DFT results

optPBE-vdW gives cubic Al1 Cr4 Fe8 Ga3 (space group #215) (remark: doubtful) a formation energy from the elements of -0.01 eV atom⁻¹.
HSE06 gives tetragonal Ir2 Np1 Si2 (space group #129) (remark: not the ground state) a calculated energy gap of 0.00 eV.